Calculated properties

- TiMo₂ (space group P-3m1): DFT (PBEsol) elastic modulus C13 179.9 GPa, elastic modulus C33 281.1 GPa, elastic modulus C44 86.84 GPa, isotropic Poisson ratio (VRH) 0.348, longitudinal wave velocity of the polycrystalline aggregate 6.030 km/s, polycrystalline transverse sound velocity 2.913 km/s
- Zn₂PAt (space group I-42d): DFT (PBEsol) elastic modulus C13 38.93 GPa, elastic modulus C33 68.79 GPa, elastic modulus C44 26.46 GPa, isotropic Poisson ratio (VRH) 0.316, longitudinal wave velocity of the polycrystalline aggregate 3.476 km/s, polycrystalline transverse sound velocity 1.803 km/s
- YInSe₃ (space group R3m): rVV10 elastic modulus C13 20.22 GPa, elastic modulus C33 52.69 GPa, elastic modulus C44 12.93 GPa, isotropic Poisson ratio (VRH) 0.295
- PtPdAgB (space group R3m): DFT (PBEsol) elastic modulus C13 148.4 GPa, elastic modulus C33 229.5 GPa, elastic modulus C44 51.28 GPa, isotropic Poisson ratio (VRH) 0.397, longitudinal wave velocity of the polycrystalline aggregate 3.955 km/s, polycrystalline transverse sound velocity 1.637 km/s
- CaBiO₃ (space group R3): DFT (PBEsol) elastic modulus C13 64.15 GPa, elastic modulus C33 117.6 GPa, elastic modulus C44 48.44 GPa, isotropic Poisson ratio (VRH) 0.308
- KAcSeTe (space group R3m): DFT (PBEsol) elastic modulus C13 17.27 GPa, elastic modulus C33 36.68 GPa, elastic modulus C44 16.72 GPa, isotropic Poisson ratio (VRH) 0.255, longitudinal wave velocity of the polycrystalline aggregate 3.041 km/s, polycrystalline transverse sound velocity 1.744 km/s
- Cs₅CuAs₂ (space group R-3m): DFT (PBEsol) elastic modulus C13 5.00 GPa, elastic modulus C33 42.40 GPa, elastic modulus C44 4.06 GPa, isotropic Poisson ratio (VRH) 0.332, longitudinal wave velocity of the polycrystalline aggregate 2.270 km/s, polycrystalline transverse sound velocity 1.139 km/s
- Mg₂FeGa₃ (space group P6₃/mmc): DFT (PBEsol) elastic modulus C13 51.73 GPa, elastic modulus C33 184.9 GPa, elastic modulus C44 46.45 GPa, maximum local spin moment 1.008 μB, isotropic Poisson ratio (VRH) 0.281, longitudinal wave velocity of the polycrystalline aggregate 5.134 km/s
- Rb₂CuAuCl₆ (space group I4/mmm): DFT (PBEsol) elastic modulus C13 7.23 GPa, elastic modulus C33 37.37 GPa, elastic modulus C44 3.92 GPa, isotropic Poisson ratio (VRH) 0.327, longitudinal wave velocity of the polycrystalline aggregate 2.667 km/s, polycrystalline transverse sound velocity 1.351 km/s
- Fe₅Ga₂Si (space group I4/mmm): DFT (PBEsol) elastic modulus C13 175.6 GPa, elastic modulus C33 335.8 GPa, elastic modulus C44 155.9 GPa, maximum local spin moment 2.143 μB, isotropic Poisson ratio (VRH) 0.278
- BaLa₃ (space group R-3m): DFT (PBEsol) elastic modulus C13 6.43 GPa, elastic modulus C33 45.92 GPa, elastic modulus C44 11.10 GPa, isotropic Poisson ratio (VRH) 0.224, longitudinal wave velocity of the polycrystalline aggregate 2.519 km/s, polycrystalline transverse sound velocity 1.502 km/s
- Ca2HgI4 (space group R-3m): rVV10 elastic modulus C13 8.84 GPa, elastic modulus C33 19.64 GPa, elastic modulus C44 6.60 GPa, isotropic Poisson ratio (VRH) 0.277
- AuCu₂Zn (space group I4/mmm): DFT (PBEsol) elastic modulus C13 141.4 GPa, elastic modulus C33 181.8 GPa, elastic modulus C44 58.16 GPa, isotropic Poisson ratio (VRH) 0.386, longitudinal wave velocity of the polycrystalline aggregate 4.125 km/s, polycrystalline transverse sound velocity 1.777 km/s
- La₆MoO₁₂ (space group R-3): DFT (PBEsol) elastic modulus C13 87.75 GPa, elastic modulus C33 214.1 GPa, elastic modulus C44 53.95 GPa, isotropic Poisson ratio (VRH) 0.321
- MoRuAl (space group I4mm): DFT (PBEsol) elastic modulus C13 189.1 GPa, elastic modulus C33 293.9 GPa, elastic modulus C44 164.2 GPa, isotropic Poisson ratio (VRH) 0.272, longitudinal wave velocity of the polycrystalline aggregate 6.709 km/s, polycrystalline transverse sound velocity 3.754 km/s
- ordered Sr₀.₅Ca₀.₅Te₂ (space group P4/nbm): vdW-DF2 elastic modulus C13 13.61 GPa, elastic modulus C33 51.90 GPa, elastic modulus C44 14.77 GPa, isotropic Poisson ratio (VRH) 0.280
- BaMgCu₂ (space group R-3m): DFT (PBEsol) elastic modulus C13 18.57 GPa, elastic modulus C33 57.12 GPa, elastic modulus C44 11.95 GPa, isotropic Poisson ratio (VRH) 0.324, longitudinal wave velocity of the polycrystalline aggregate 3.506 km/s, polycrystalline transverse sound velocity 1.791 km/s
- CaSn₂Te₃ (space group P-3m1): DFT (PBEsol) elastic modulus C13 34.45 GPa, elastic modulus C33 67.03 GPa, elastic modulus C44 41.58 GPa, isotropic Poisson ratio (VRH) 0.253, longitudinal wave velocity of the polycrystalline aggregate 3.702 km/s, polycrystalline transverse sound velocity 2.128 km/s
- ordered Sr₀.₇₅Ca₀.₂₅S (space group P4/mmm): DFT (PBEsol) elastic modulus C13 19.45 GPa, elastic modulus C33 126.3 GPa, elastic modulus C44 27.49 GPa, isotropic Poisson ratio (VRH) 0.232, longitudinal wave velocity of the polycrystalline aggregate 5.421 km/s, polycrystalline transverse sound velocity 3.204 km/s
- Al₂SiS (space group I-42d): DFT (PBEsol) elastic modulus C13 52.48 GPa, elastic modulus C33 103.1 GPa, elastic modulus C44 42.68 GPa, isotropic Poisson ratio (VRH) 0.293, longitudinal wave velocity of the polycrystalline aggregate 7.168 km/s, polycrystalline transverse sound velocity 3.880 km/s
- GaAl₅P₄As₂ (space group P3m1): DFT (PBEsol) elastic modulus C13 42.71 GPa, elastic modulus C33 158.3 GPa, elastic modulus C44 39.08 GPa, isotropic Poisson ratio (VRH) 0.269, Vickers hardness (empirical model) 6.719 GPa
- Mn₃Fe₂Pd₂Ni₃ (space group P4mm): DFT (PBEsol) elastic modulus C13 169.9 GPa, elastic modulus C33 236.5 GPa, elastic modulus C44 116.4 GPa, maximum local spin moment 3.510 μB, isotropic Poisson ratio (VRH) 0.319
- Fe₆CoNi₃ (space group P4mm): DFT (PBEsol) elastic modulus C13 158.8 GPa, elastic modulus C33 313.1 GPa, elastic modulus C44 107.8 GPa, maximum local spin moment 2.528 μB, isotropic Poisson ratio (VRH) 0.346
- CrWCN (space group P3m1): DFT (PBEsol) elastic modulus C13 180.4 GPa, elastic modulus C33 912.9 GPa, elastic modulus C44 212.3 GPa, isotropic Poisson ratio (VRH) 0.229, longitudinal wave velocity of the polycrystalline aggregate 7.764 km/s, polycrystalline transverse sound velocity 4.605 km/s
- barium metatantalate (space group P-31m): DFT (PBEsol) elastic modulus C13 52.20 GPa, elastic modulus C33 93.34 GPa, elastic modulus C44 30.85 GPa, isotropic Poisson ratio (VRH) 0.324, longitudinal wave velocity of the polycrystalline aggregate 4.540 km/s, polycrystalline transverse sound velocity 2.317 km/s
- Hf₂GaN (space group R3m): DFT (PBEsol) elastic modulus C13 106.1 GPa, elastic modulus C33 285.7 GPa, elastic modulus C44 115.0 GPa, isotropic Poisson ratio (VRH) 0.231, longitudinal wave velocity of the polycrystalline aggregate 5.105 km/s, polycrystalline transverse sound velocity 3.020 km/s
- AlGeP (space group P3m1): DFT (PBEsol) elastic modulus C13 39.63 GPa, elastic modulus C33 160.5 GPa, elastic modulus C44 40.15 GPa, isotropic Poisson ratio (VRH) 0.257, Vickers hardness (empirical model) 7.015 GPa, longitudinal wave velocity of the polycrystalline aggregate 6.487 km/s
- NaLiTa2S4 (space group P-3m1): DFT (PBEsol) elastic modulus C13 41.91 GPa, elastic modulus C33 141.2 GPa, elastic modulus C44 48.34 GPa, isotropic Poisson ratio (VRH) 0.225, longitudinal wave velocity of the polycrystalline aggregate 5.045 km/s, polycrystalline transverse sound velocity 3.004 km/s
- Cs₂IrClBr₅ (space group I4mm): DFT (PBEsol) elastic modulus C13 9.13 GPa, elastic modulus C33 17.08 GPa, elastic modulus C44 7.73 GPa, maximum local spin moment 0.520 μB, isotropic Poisson ratio (VRH) 0.285, longitudinal wave velocity of the polycrystalline aggregate 1.949 km/s
- Rb₂K₂CdP₂ (space group R-3m): DFT (PBEsol) elastic modulus C13 6.70 GPa, elastic modulus C33 39.59 GPa, elastic modulus C44 5.63 GPa, isotropic Poisson ratio (VRH) 0.288, longitudinal wave velocity of the polycrystalline aggregate 3.143 km/s, polycrystalline transverse sound velocity 1.714 km/s
- Sr₂ScO₃F (space group P4/nmm): DFT (PBEsol) elastic modulus C13 68.38 GPa, elastic modulus C33 173.5 GPa, elastic modulus C44 38.58 GPa, isotropic Poisson ratio (VRH) 0.300, longitudinal wave velocity of the polycrystalline aggregate 6.025 km/s, polycrystalline transverse sound velocity 3.223 km/s
- RbZnP (space group P6₃/mmc): DFT (PBEsol) elastic modulus C13 10.27 GPa, elastic modulus C33 57.22 GPa, elastic modulus C44 17.06 GPa, isotropic Poisson ratio (VRH) 0.218, longitudinal wave velocity of the polycrystalline aggregate 4.401 km/s, polycrystalline transverse sound velocity 2.642 km/s